[the study of a defect (r²SCAN, against HSE06's band edges)] K2Zn2O3 (P21/c), interstitial Ni: E_form (mid-gap Fermi level, growth conditions favoring the defect) = 2.35 eV, energy to form the interstitial from its elemental reservoir at a mid-gap Fermi level = 2.35 eV
[RPBE] AlAu₃Pd₄ (C2/m, #12), (112) surface (remark: on (112), next to Pd, at a higher saddle than the lowest, with the bond at 1.34 Å): transition-state energy ETS for dissociative adsorption of O₂ with the RPBE functional = -0.12 eV
[DFT-r2SCAN] double perovskite TaInSr₂O₆: net spin moment = 0.00 μ_B/atom
[DFT-r2SCAN] Co₂FeMnP₂ (Pmc2₁, #26): mass density = 7.27 g cm⁻³, formation energy ΔEcp relative to the most competing phases = 53 meV per atom, cohesive energy = 4.50 eV per atom, electronic density of states at the Fermi level N(EF) = 0.19 per eV per atom
[DFT-r2SCAN] PbCu7Sb8F48 (Fm-3m): volume = 17.2 Å^3/atom
[DFT-r2SCAN] ZrHf₅N₅ (C2/m, #12), single calcium impurity atom: ΔH_sol(Ca) = 0.18 eV, Ca dissolution enthalpy under solute-saturated conditions = 0.21 eV, V(cell with one Ca solute) − V(pristine cell) = 3.0 Å^3
[DFT-r2SCAN] YTaPt6 (P4/mmm), interstitial O: binding energy for single-O insertion = -0.06 eV, relaxation volume of one O interstitial = 13.4 Å^3, O-induced change in net cell magnetic moment (one atom added) = 0.00 μ_B
[DFT-HSE06] SnTiO₄ (I4₁md, #109): calculated minimum direct band gap = 3.48 eV, mass density = 5.71 g cm⁻³, formation energy ΔEcp relative to the most competing phases = 58 meV per atom
[derived from HSE06, and from the study of self-trapping (r²SCAN+rVV10, with the carrier's self-interaction removed), with any spin-orbit correction] zinc-blende magnesium selenide: calculated energy gap, corrected for any spin-orbit coupling, minus the depth of the self-trapped hole (STH) state measured from the VBM = 2.85 eV
[DFT-PBEsol] TaSe₄ (P4/mcc, #124): volume = 22.0 Å^3/atom
[band alignment in G0W0 (on r²SCAN's bands)] RbTlO (C2/m), (100) surface: IP (G0W0) = 4.35 eV, electron affinity from one-shot GW = 1.85 eV
[DFT-r2SCAN] CrBe8Ge3Si4P16 (I-4) (remark: the magnetic order is undecided): largest local moment = 2.18 μ_B, magnetization = 0.04 T, energy of the lowest non-ferromagnetic order relative to the ferromagnetic state = -4 meV per magnetic atom